Formula, Case, Theory, Remark, Result
"loss of a C atom from CCCC* to the Ru(0001) surface, leaving CCC* + C*", -, harmonic transition-state theory on r2SCAN+rVV10//rev-vdW-DF2, the same calculation in rev-vdW-DF2 missed its lab check on barriers, "log10(kf/s⁻¹) at 200 °C 1.8; log10(kf/s⁻¹) at 300 °C 3.6; log10(kf/s⁻¹) at 400 °C 5.0; log10 kb (s⁻¹ per site, unit coverages) at 300 °C -3.3"
the reaction CH3NC(CH3)NCH2* + O* → CH3NC(CH3)NCH* + OH* on Co(0001), -, harmonic transition-state theory on rev-vdW-DF2, this method missed its lab check on barriers, "log10 k_fwd (s⁻¹ per site, unit coverages) at 200 °C 4.2; log10 k_fwd (s⁻¹ per site, unit coverages) at 300 °C 5.8; log10 k_fwd (s⁻¹ per site, unit coverages) at 400 °C 6.9; log10 kb (s⁻¹ per site, unit coverages) at 300 °C 6.0"
cyclo[CCHCHCHCHCH]* → CHCHCHCHCCH* on Mo(111), -, harmonic transition-state theory on optB88-vdW//rev-vdW-DF2, the same calculation in rev-vdW-DF2 missed its lab check on barriers, log10(kf/s⁻¹) at 200 °C 7.4; log10(kf/s⁻¹) at 300 °C 8.4; log10(kf/s⁻¹) at 400 °C 9.2; log10(k_rev/s⁻¹) at 300 °C 4.2
dissociation step *CHCC → *CH + *C2 on the (110) facet of RhAl terminated by both Al and Rh, -, harmonic transition-state theory on optB88-vdW//rev-vdW-DF2, the same calculation in rev-vdW-DF2 missed its lab check on barriers, "log10(kf/s⁻¹) at 200 °C -1.8; log10(kf/s⁻¹) at 300 °C 0.8; log10(kf/s⁻¹) at 400 °C 2.6; log10 kb (s⁻¹ per site, unit coverages) at 300 °C 2.3"
elementary step *C6H6 → *cyclo[CCHCHCHCHCH] + *H on the Rh(111) facet, -, harmonic transition-state theory on r2SCAN+rVV10//rev-vdW-DF2, the same calculation in rev-vdW-DF2 missed its lab check on barriers; the slab's lower magnetic state isn't used, "log10(kf/s⁻¹) at 200 °C 3.2; log10(kf/s⁻¹) at 300 °C 5.1; log10(kf/s⁻¹) at 400 °C 6.4; log10 kb (s⁻¹ per site, unit coverages) at 300 °C 8.5; log10 of the reactive uptake coefficient per gas-surface collision at T = 300 °C 0.0"
the reaction CH3CH2O* → CH3CHO* + H* on Cu(111), -, harmonic transition-state theory on RPBE//rev-vdW-DF2, -, "log10(kf/s⁻¹) at 200 °C 2.8; log10(kf/s⁻¹) at 300 °C 4.7; log10(kf/s⁻¹) at 400 °C 6.1; log10 kb (s⁻¹ per site, unit coverages) at 300 °C 5.2"
reaction Ir(MeCp)(chd)* + O* → Ir(MeCp)* + cyclo[CH(O)CHCH2CH2CHCH]* on Ir(111) precovered with 7.4 O per nm², "1.61 nm² cell, chd: 1,3-cyclohexadiene", harmonic transition-state theory on RPBE//rev-vdW-DF2, "an adsorbed state may be short-lived; the path may rise further; only an estimate, as no saddle converged; may be too fast, as any rise to the separated fragments isn't counted", "log10 k_fwd (s⁻¹ per site, unit coverages) at 200 °C -5.1; log10 k_fwd (s⁻¹ per site, unit coverages) at 300 °C -2.0; log10 k_fwd (s⁻¹ per site, unit coverages) at 400 °C 0.3"
the reaction Al(dmap)(CH3)2* → Al(dmap)(CH3)* + CH3* on Al-terminated θ-CuAl2(001), dmap: 1-dimethylamino-2-propoxide, harmonic transition-state theory on RPBE//rev-vdW-DF2, -, "log10(kf/s⁻¹) at 200 °C 7.1; log10(kf/s⁻¹) at 300 °C 8.0; log10(kf/s⁻¹) at 400 °C 8.6; log10 kb (s⁻¹ per site, unit coverages) at 300 °C 3.2; log10 of the reactive uptake coefficient per gas-surface collision at T = 300 °C -9.6"
bond scission of adsorbed SiI2N(CH3)2 that gives N(CH3)2* and SiI2* on Si-terminated MoSi2(112) with the tetragonal crystal structure, -, harmonic transition-state theory on RPBE//rev-vdW-DF2, -, log10(kf/s⁻¹) at 200 °C 11.8; log10(kf/s⁻¹) at 300 °C 12.0; log10(kf/s⁻¹) at 400 °C 12.2
reaction TiCl2* + H* → TiCl* + HCl* on Si-terminated C54-TiSi2(111), -, harmonic transition-state theory on optB88-vdW//rev-vdW-DF2, the same calculation in rev-vdW-DF2 missed its lab check on barriers, "log10 k_fwd (s⁻¹ per site, unit coverages) at 200 °C -1.8; log10 k_fwd (s⁻¹ per site, unit coverages) at 300 °C 0.8; log10 k_fwd (s⁻¹ per site, unit coverages) at 400 °C 2.7; log10 kb (s⁻¹ per site, unit coverages) at 300 °C 10.3"